## metal-ferroelectric-metal stack of (111)-oriented Pca2_1 Hf0.5Zr0.5O2 and Pt(111) electrodes at zero bias, 6 cation planes thick, ordered alloy, fcc Pt strained to fit the film, abrupt single-domain model, polarization counted from cubic fluorite, with 1/2 O added and 1/2 H added for each outermost cation at its top interface, polarized toward the top interface, at the interface that the polarization points toward
r2SCAN+rVV10 results
remark: not checked against measurements; an electrode reconstructed; the film reconstructed here
areal density of contacts from the film's O to the electrode's Pt: 8.8 per nm²
shortest length of contacts from the film's O to the electrode's Pt: 2.07 Å
mean length of contacts from the film's O to the electrode's Pt: 2.19 Å
areal density of contacts from the film's Hf to the electrode's Pt: 6.6 per nm²
shortest length of contacts from the film's Hf to the electrode's Pt: 3.32 Å
mean length of contacts from the film's Hf to the electrode's Pt: 3.49 Å